Crystal  Symmetry  Functional  Density ρ [g/cm3]  Energy relative to the most stable decomposition products [meV/atom]  Cohesive energy [eV/atom]  N(EF) [per eV per atom]
monoclinic Ta6Nb5 intermetallic  C2/m  r2SCAN+rVV10  13.08  5  7.63  1.26